According to r²SCAN, Li₂ScYS₄ (C2/m) has a ⟨dNN⟩ (Y site, 6-fold coordination) of 2.707 Å.

At the LDA level, PbCdTe₂ (P3m1) shows an atomic volume of 38 Å³/atom.

According to GGA-PBE, Pb₂CGe (R3m) has a total DOS at the Fermi energy of 0.254 states/eV per atom and a mean carrier speed at the Fermi energy of 8.111 10⁵ m/s.

According to SevenNet-0 (machine-learned potential), PrAlSn (I4₁md) ((001) in-plane biaxial strain of -3%) has a strain energy Es of 10.18 meV/atom and an average in-plane stress (σxx + σyy)/2 (tensile > 0) of -2.184 GPa.

At the GGA-PBEsol level, ScIn₃O₆ (P-3m1) (remark: doubtful: it includes the strain energy of another functional's geometry) shows an E_f of -2.0 eV/atom.

According to GGA-PBE, Ti₂TaNbN₄ (P2/m) (applied [001]–[010] shear of +1.2%) has a mean nearest-neighbour distance of 2.142 Å, a shortest Ti–neighbor distance in the first coordination shell of 2.118 Å and a d_max from Ti to its first coordination shell of 2.154 Å.

At the GGA-PBEsol level, In₂GaAlO₆ (Cm) shows an atomic volume of 12 Å³/atom.

According to MACE-MPA-0 (machine-learned potential), Sc₂NbO₅ (Cmc2₁) has an atomic volume of 13 Å³/atom.

At the optB88-vdW level, La₂Ru₃Pt₃B₄ (P6/mmm) ((10-10) in-plane biaxial strain of -2%) shows an average DOS within approximately ±0.4 eV of the Fermi level of 0.434 states/eV per atom.

According to GGA-PBE, V4Fe2C (Fd-3m) has a largest local spin magnetic moment μ_spin of 0.000 μ_B.

At the GGA-PBE level, Hf₂Zr₂VN₅ (R-3m) (remark: doubtful: it includes the strain energy of another functional's geometry) shows an E_f of -1.6 eV/atom.

According to optB88-vdW, Mn₂Ni₂N (Cmmm) (at a pressure of 12 GPa) has a net spin moment of 1.2 μB/atom.